Cu2MgGeTe4 in #121, Nd dopant on a Cu site, in the growth that favours it most
functional: r²SCAN+rVV10 with HSE06 band edges
remark: further charges may be stable
formation energy at the VBM for charge state +2: 1.88 eV
formation energy at the VBM for charge state +1: 2.30 eV
formation energy at the VBM for charge state 0: 2.81 eV

rhombohedral Bi₃InO₆ in No. 148, Cl on the O site (Cl_O), 18f site at (0.06, 0.2, 0.39), most favorable growth conditions for the defect
functional: r²SCAN with HSE06 band edges
remark: further charges may be stable
formation energy at the VBM for charge state +1: -0.23 eV
formation energy at the VBM for charge state -1: 4.86 eV

trigonal Li₃HoSb₂ in No. 164, Eu on the Ho site (Eu_Ho), at the allowed chemical potentials that minimize its formation energy
functional: r²SCAN with HSE06 band edges
remark: further charges may be stable; Its formation energy is below zero at every Fermi level, so either the crystal takes up this defect in bulk, or a competing phase that would limit it isn't listed
formation energy at the VBM for charge state -1: -0.18 eV

monoclinic Ba₂ZnO₃ in No. 15, F on the O site (F_O), 8f site at (0.18, 0.33, 0.87), most favorable growth conditions for the defect
functional: r²SCAN with HSE06 band edges
formation energy at the VBM for charge state +1: -1.83 eV
formation energy at the VBM for charge state -1: 5.53 eV

γ-silicon nitride, Ti on the Si site (Ti_Si), Wyckoff 8a (0.12, 0.12, 0.12), at the chemical potential limit that most favors the defect
functional: r²SCAN with HSE06 band edges
formation energy at the VBM for charge state +2: 2.30 eV
formation energy at the VBM for charge state 0: 1.95 eV
formation energy at the VBM for charge state -1: 6.26 eV
formation energy at the VBM for charge state -2: 11.80 eV

orthorhombic ordered Sc₀.₅Al₀.₅N in No. 26, Mg on the Al site (Mg_Al), at the allowed chemical potentials that minimize its formation energy
functional: r²SCAN with HSE06 band edges
formation energy at the VBM for charge state +2: 0.87 eV
formation energy at the VBM for charge state -1: 2.26 eV

zinc-blende CdTe in F-43m, W on Cd's site, in the growth that favours it most
functional: r²SCAN+rVV10 with HSE06 band edges
formation energy at the VBM for charge state +4: 2.68 eV
formation energy at the VBM for charge state +3: 2.17 eV
formation energy at the VBM for charge state +2: 1.80 eV
formation energy at the VBM for charge state +1: 2.56 eV
formation energy at the VBM for charge state 0: 4.01 eV
formation energy at the VBM for charge state -1: 5.97 eV

lapieite (CuNiSbS₃), Ni-on-Cu antisite (Ni_Cu), at the allowed chemical potentials that minimize its formation energy
functional: r²SCAN with HSE06 band edges
formation energy at the VBM for charge state +1: -0.38 eV
formation energy at the VBM for charge state 0: 0.33 eV
formation energy at the VBM for charge state -1: 1.41 eV

beta-calcium tetraborate, C on the O site (C_O), 4b site (0.23, 0.86, 0.66), under growth conditions most favorable to the defect
functional: r²SCAN with HSE06 band edges
remark: further charges may be stable
formation energy at the VBM for charge state -2: 12.03 eV

tetragonal BeCdSn₂As₄ in No. 82, Sn-on-Cd antisite (Sn_Cd), at the allowed chemical potentials that minimize its formation energy
functional: r²SCAN+rVV10 with HSE06 band edges
remark: further charges may be stable
formation energy at the VBM for charge state +2: -0.34 eV
formation energy at the VBM for charge state +1: 0.48 eV
formation energy at the VBM for charge state 0: 1.31 eV

orthorhombic Y₂ZnS₄ in No. 62, Y-on-Zn antisite (Y_Zn), at the allowed chemical potentials that minimize its formation energy
functional: r²SCAN with HSE06 band edges
formation energy at the VBM for charge state +1: -1.09 eV

α-AgSbS2 in C2/c, interstitial Ag, in the growth that favours it most
functional: r²SCAN with HSE06 band edges
formation energy at the VBM for charge state +1: -0.37 eV
formation energy at the VBM for charge state 0: 1.46 eV
formation energy at the VBM for charge state -1: 2.57 eV

monoclinic LaAs₂ (lanthanum diarsenide) in No. 9, S on the As site (S_As), Wyckoff 4a (0.2, 0.38, 0.1), at the chemical potential limit that most favors the defect
functional: r²SCAN with HSE06 band edges
remark: further charges may be stable
formation energy at the VBM for charge state +1: -0.01 eV
formation energy at the VBM for charge state 0: 1.03 eV

orthorhombic CuAuIn₂S₄ in No. 42, In-on-Cu antisite (In_Cu), at the allowed chemical potentials that minimize its formation energy
functional: r²SCAN with HSE06 band edges
remark: further charges may be stable
formation energy at the VBM for charge state +2: -1.09 eV
formation energy at the VBM for charge state +1: 0.56 eV
formation energy at the VBM for charge state 0: 2.26 eV

BaNbSbO6 in P-31c, Sb vacancy, in the growth that favours it most
functional: r²SCAN with HSE06 band edges
formation energy at the VBM for charge state 0: 6.04 eV
formation energy at the VBM for charge state -1: 8.27 eV
formation energy at the VBM for charge state -2: 10.95 eV
formation energy at the VBM for charge state -3: 14.16 eV
formation energy at the VBM for charge state -4: 17.65 eV
formation energy at the VBM for charge state -5: 21.14 eV

orthorhombic Ge₄Se₉ in No. 29, F on the Se site (F_Se), Wyckoff 4a (0.15, 0.34, 0.48), at the chemical potential limit that most favors the defect
functional: r²SCAN+rVV10 with HSE06 band edges
formation energy at the VBM for charge state +1: 0.40 eV
formation energy at the VBM for charge state 0: 1.37 eV
formation energy at the VBM for charge state -1: 2.41 eV